When As2S3O2 in C2/c is calculated with r²SCAN+D3(BJ), the density is 3.401 g/cm³, the mean distance to the nearest neighbour is 1.820 Å, the lattice constant a is 20.01 Å, the lattice constant b is 4.868 Å, the lattice constant c is 5.600 Å and the β of the conventional cell is 95.48 °.

We ran SevenNet-0 (machine-learned potential) on NbNiMo4 in Cmmm (cell parameters taken from NbWMo4) and found that its bulk modulus is 148 GPa.

We ran MACE-MPA-0 (machine-learned potential) on Ta8In in I4/mmm and found that its bulk modulus is 188 GPa.

We ran r²SCAN on Ti3Mo5 in Cmmm and found that its volume is 16 Å³/atom.

We ran GGA-PBEsol on BaV3O8 in C2/m (-1% biaxial strain parallel to (001)) (remark: doubtful: the average over energy may be far from the value at the Fermi level itself, and can even change the other way) and found that its density of states within about 0.4 eV of the Fermi level is 0.311 states/eV per atom.

When VRu3 in I4/mmm (cell parameters taken from VNi3) is calculated with N12, the computed band gap is 0.0 eV.

We ran r²SCAN on Ca2Ni3CuSnSi in P3m1 (cell parameters taken from Ca2Ni3CuSiGe) and found that its mean distance to the nearest neighbour is 2.488 Å and its mean distance from the Sn site to its 6 nearest neighbours is 2.386 Å.

When MnNi2In3 in P4/mmm is calculated with GGA-PBEsol, the computed band gap is 0.0 eV.

We ran rev-vdW-DF2 on C6H8N2O3 in C2/c and found that its computed band gap is 3.1 eV.

We ran rVV10 on ZnPbGe4N2 in P-6m2 and found that its volume is 18 Å³/atom.

When MoRu5 in Cmmm (-1% biaxial strain parallel to (001)) is calculated with r²SCAN, the density of states within about 0.2 eV of the Fermi level is 1.055 states/eV per atom, the energy relative to the unstrained cell is 4.001 meV/atom and the mean in-plane stress, positive in tension is -4.405 GPa.

When Sn3Mn3Se2Te4 in P3m1 is calculated with GGA-PBEsol, the density of states within about 0.4 eV of the Fermi level is 0.488 states/eV per atom, the spin polarisation near the Fermi level is -30.58 % and the largest spin moment on one atom is 4.094 μB.

When VMnGaC in P63mc is calculated with OFR2, the magnetic moment is 0.5 μB/atom.

When CdZnGeSe4 in I-4 (-4.5% biaxial strain in the (001) plane, other dimensions held) is calculated with MACE-MPA-0 (machine-learned potential), the energy relative to the unstrained cell is 32.36 meV/atom and the mean in-plane stress, positive in tension is -4.953 GPa.

We ran rVV10 on C2H6Hg in P21/c (at 0.5 GPa) and found that its volume is 10 Å³/atom.

When hexagonal tungsten carbide in P-6m2 (+3% [11-20] uniaxial strain, lateral dimensions fixed) is calculated with SOGGA, the density of states within about 0.2 eV of the Fermi level is 0.150 states/eV per atom, the mean Fermi velocity is 5.194 10⁵ m/s, the energy relative to the unstrained cell is 19.46 meV/atom and the uniaxial stress, positive in tension is 19.99 GPa.

When Li2ThN2 in P-3m1 is calculated with PET-OMat-S (machine-learned potential), the elastic constant C44 is 57.45 GPa, the Poisson's ratio (Hill average) is 0.260, the longitudinal speed of sound in a polycrystal is 5.304 km/s, the transverse speed of sound in a polycrystal is 3.020 km/s and the elastic Debye temperature is 424.1 K.

When HfCo5 in Cmmm is calculated with PET-OMat-S (machine-learned potential), the bulk modulus is 168 GPa.

We ran GGA-PBEsol on Mn4AgC2As in P-6m2 and found that its elastic Debye temperature is 466.1 K.

We ran GGA-PBEsol on ScNi3B2 in P6/mmm (remark: without LO-TO splitting) and found that its highest zone-center phonon is 630 cm-1.

When NbNi2 in Fd-3m (-1.6% biaxial strain parallel to (001)) is calculated with r²SCAN, the density is 9.297 g/cm³, the mean distance to the nearest neighbour is 2.479 Å, the shortest distance from Ni to its first shell of neighbours is 2.341 Å, the longest distance from Ni to its first shell of neighbours is 2.382 Å and the strain normal to the (001) plane is 1.797 %.

When In3Al2N2As3 in R3m is calculated with GGA-PBEsol, the volume is 21 Å³/atom.

We ran r²SCAN on vanadium digermanide (VGe2) in I4/mmm and found that its reflectance at 589 nm is 53.28 %, its refractive index at 589 nm is 4.857, its refractive index at 193 nm is 1.447 and its extinction coefficient at 193 nm is 3.290.

When germanium disulfide (GeS2) in I-42d (ε_biax = +2% in the (100) plane, all other strains zero) is calculated with HSE, the computed smallest direct gap is 3.807 eV, the energy relative to the unstrained cell is 3.784 meV/atom and the mean in-plane stress, positive in tension is 1.179 GPa.